Relaxed structures from a DFT study of a single Cu adatom on two layers of pseudomorphic Cu on W(110)

They can include metastable forms and reference structures, such as a clean host or a free molecule. Learned potentials proposed many of the starting structures, and made any amorphous part.

A clean slab (Cu32W48), relaxed in r2SCAN+rVV10 with the first 32 atoms held:
80
Lattice="10.9521 0 0 -3.6507 10.3257 0 0 0 24.4" pbc="T T F"
W 0 0 2
W 2.738 0 2
W 5.476 0 2
W 8.214 0 2
W -0.913 2.581 2
W 1.825 2.581 2
W 4.563 2.581 2
W 7.301 2.581 2
W -1.825 5.163 2
W 0.913 5.163 2
W 3.651 5.163 2
W 6.389 5.163 2
W -2.738 7.744 2
W 0 7.744 2
W 2.738 7.744 2
W 5.476 7.744 2
W 0.913 1.291 4.236
W 3.651 1.291 4.236
W 6.389 1.291 4.236
W 9.127 1.291 4.236
W 0 3.872 4.236
W 2.738 3.872 4.236
W 5.476 3.872 4.236
W 8.214 3.872 4.236
W -0.913 6.454 4.236
W 1.825 6.454 4.236
W 4.563 6.454 4.236
W 7.301 6.454 4.236
W -1.825 9.035 4.236
W 0.913 9.035 4.236
W 3.651 9.035 4.236
W 6.389 9.035 4.236
W 0.901 5.158 6.436
W 3.639 5.158 6.436
W 6.377 5.158 6.436
W 9.115 5.158 6.436
W -0.924 10.321 6.436
W 1.814 10.321 6.436
W 4.552 10.321 6.436
W 7.29 10.321 6.436
W -0.907 2.591 6.465
W 1.831 2.591 6.465
W 4.569 2.591 6.465
W 7.307 2.591 6.465
W -2.732 7.754 6.465
W 0.006 7.754 6.465
W 2.744 7.754 6.465
W 5.482 7.754 6.465
Cu 0.884 1.255 8.451
Cu 3.622 1.255 8.451
Cu 6.36 1.255 8.451
Cu 9.098 1.255 8.451
Cu 0.16 3.826 8.534
Cu 2.898 3.826 8.534
Cu 5.636 3.826 8.534
Cu 8.374 3.826 8.534
Cu -0.941 6.418 8.451
Cu 1.797 6.418 8.451
Cu 4.535 6.418 8.451
Cu 7.273 6.418 8.451
Cu -1.665 8.989 8.534
Cu 1.073 8.989 8.534
Cu 3.811 8.989 8.534
Cu 6.549 8.989 8.534
Cu -0.613 2.252 10.217
Cu 2.125 2.252 10.217
Cu 4.863 2.252 10.217
Cu 7.601 2.252 10.217
Cu -2.438 7.415 10.217
Cu 0.3 7.415 10.217
Cu 3.038 7.415 10.217
Cu 5.776 7.415 10.217
Cu -1.271 4.929 10.27
Cu 1.467 4.929 10.27
Cu 4.205 4.929 10.27
Cu 6.943 4.929 10.27
Cu -3.096 10.091 10.27
Cu -0.358 10.091 10.27
Cu 2.38 10.091 10.27
Cu 5.118 10.091 10.27

A clean slab (Cu32W48), relaxed in PBEsol with the first 32 atoms held:
80
Lattice="10.9275 0 0 -3.6425 10.3025 0 0 0 24.3451" pbc="T T F"
W 0 0 1.995
W 2.732 0 1.995
W 5.464 0 1.995
W 8.196 0 1.995
W -0.911 2.576 1.995
W 1.821 2.576 1.995
W 4.553 2.576 1.995
W 7.285 2.576 1.995
W -1.821 5.151 1.995
W 0.911 5.151 1.995
W 3.642 5.151 1.995
W 6.374 5.151 1.995
W -2.732 7.727 1.995
W 0 7.727 1.995
W 2.732 7.727 1.995
W 5.464 7.727 1.995
W 0.911 1.288 4.226
W 3.643 1.288 4.226
W 6.374 1.288 4.226
W 9.106 1.288 4.226
W 0 3.863 4.226
W 2.732 3.863 4.226
W 5.464 3.863 4.226
W 8.196 3.863 4.226
W -0.911 6.439 4.226
W 1.821 6.439 4.226
W 4.553 6.439 4.226
W 7.285 6.439 4.226
W -1.821 9.015 4.226
W 0.911 9.015 4.226
W 3.643 9.015 4.226
W 6.374 9.015 4.226
W 0.885 5.146 6.41
W 3.617 5.146 6.41
W 6.348 5.146 6.41
W 9.08 5.146 6.41
W -0.936 10.298 6.41
W 1.795 10.298 6.41
W 4.527 10.298 6.41
W 7.259 10.298 6.41
W -0.897 2.593 6.462
W 1.835 2.593 6.462
W 4.567 2.593 6.462
W 7.299 2.593 6.462
W -2.718 7.744 6.462
W 0.014 7.744 6.462
W 2.746 7.744 6.462
W 5.477 7.744 6.462
Cu 0.888 1.211 8.416
Cu 3.62 1.211 8.416
Cu 6.352 1.211 8.416
Cu 9.084 1.211 8.416
Cu -0.933 6.362 8.416
Cu 1.799 6.362 8.416
Cu 4.53 6.362 8.416
Cu 7.262 6.362 8.416
Cu 0.304 3.777 8.546
Cu 3.036 3.777 8.546
Cu 5.768 3.777 8.546
Cu 8.5 3.777 8.546
Cu -1.517 8.928 8.546
Cu 1.215 8.928 8.546
Cu 3.947 8.928 8.546
Cu 6.679 8.928 8.546
Cu -0.592 2.194 10.186
Cu 2.14 2.194 10.186
Cu 4.872 2.194 10.186
Cu 7.604 2.194 10.186
Cu -2.413 7.346 10.186
Cu 0.319 7.346 10.186
Cu 3.051 7.346 10.186
Cu 5.782 7.346 10.186
Cu -1.091 4.905 10.275
Cu 1.641 4.905 10.275
Cu 4.372 4.905 10.275
Cu 7.104 4.905 10.275
Cu -2.912 10.057 10.275
Cu -0.181 10.057 10.275
Cu 2.551 10.057 10.275
Cu 5.283 10.057 10.275

A clean slab (Cu32W48), relaxed in RPBE with the first 32 atoms held:
80
Lattice="11.0765 0 0 -3.6922 10.443 0 0 0 24.6772" pbc="T T F"
W 0 0 2.023
W 2.769 0 2.023
W 5.538 0 2.023
W 8.307 0 2.023
W -0.923 2.611 2.023
W 1.846 2.611 2.023
W 4.615 2.611 2.023
W 7.384 2.611 2.023
W -1.846 5.222 2.023
W 0.923 5.222 2.023
W 3.692 5.222 2.023
W 6.461 5.222 2.023
W -2.769 7.832 2.023
W 0 7.832 2.023
W 2.769 7.832 2.023
W 5.538 7.832 2.023
W 0.923 1.305 4.284
W 3.692 1.305 4.284
W 6.461 1.305 4.284
W 9.23 1.305 4.284
W 0 3.916 4.284
W 2.769 3.916 4.284
W 5.538 3.916 4.284
W 8.307 3.916 4.284
W -0.923 6.527 4.284
W 1.846 6.527 4.284
W 4.615 6.527 4.284
W 7.384 6.527 4.284
W -1.846 9.138 4.284
W 0.923 9.138 4.284
W 3.692 9.138 4.284
W 6.461 9.138 4.284
W 2.753 0 6.508
W 5.522 0 6.508
W 8.291 0 6.508
W 11.06 0 6.508
W -0.921 2.622 6.533
W 1.848 2.622 6.533
W 4.617 2.622 6.533
W 7.386 2.622 6.533
W 0.907 5.221 6.508
W 3.676 5.221 6.508
W 6.445 5.221 6.508
W 9.214 5.221 6.508
W -2.767 7.844 6.533
W 0.002 7.844 6.533
W 2.771 7.844 6.533
W 5.54 7.844 6.533
Cu 0.98 1.218 8.585
Cu 3.749 1.218 8.585
Cu 6.518 1.218 8.585
Cu 9.287 1.218 8.585
Cu -0.866 6.439 8.585
Cu 1.903 6.439 8.585
Cu 4.672 6.439 8.585
Cu 7.441 6.439 8.585
Cu 0.205 3.828 8.655
Cu 2.974 3.828 8.655
Cu 5.744 3.828 8.655
Cu 8.513 3.828 8.655
Cu -1.641 9.05 8.655
Cu 1.128 9.05 8.655
Cu 3.898 9.05 8.655
Cu 6.667 9.05 8.655
Cu -0.527 2.224 10.454
Cu 2.242 2.224 10.454
Cu 5.011 2.224 10.454
Cu 7.78 2.224 10.454
Cu -1.237 4.927 10.5
Cu 1.532 4.927 10.5
Cu 4.301 4.927 10.5
Cu 7.07 4.927 10.5
Cu -2.373 7.445 10.454
Cu 0.396 7.445 10.454
Cu 3.165 7.445 10.454
Cu 5.934 7.445 10.454
Cu -3.083 10.149 10.5
Cu -0.314 10.149 10.5
Cu 2.455 10.149 10.5
Cu 5.224 10.149 10.5
